Calculated properties

* BLaN₂ in R3̄c, #167: HSE06 computed band gap 3.09 eV
* B₆CrO₁₂ in R3̄, #148: HSE06 computed band gap 2.11 eV
* strontium copper antimonide (SrCuSb) in P6₃/mmc, #194: HSE06 computed band gap 0.40 eV
* MgS₄Sb₂ in C2/m, #12: r2SCAN computed band gap 1.66 eV
* TiO2 in C2/m: HSE06 computed band gap 3.86 eV [expt.: TiO2 (phase not stated): band gap 3.2 eV]
* barium calcium bromide (BaCa₂Br₆) in P3̄1m, #162: r2SCAN0 computed band gap 7.01 eV
* mercury beryllium sulfide (Hg₂₀BeS₂₁) in P3, #143: HSEsol computed band gap 0.49 eV
* lithium yttrium iridium oxide (LiY₇Ir₁₆O₄₈) in P31m, #157: HSE06 computed band gap 0.76 eV
* As4P7 in C2/c: HSE06 computed band gap 1.42 eV
* GdAsO3 in Pnma: HSE06 computed band gap 3.78 eV
* cesium lutetium hydride (Cs₃LuH₆) in P2₁/c, #14: HSE06 computed band gap 3.84 eV
* FLi₃O₈Tc₂ in Pnma, #62: HSE06 computed band gap 4.62 eV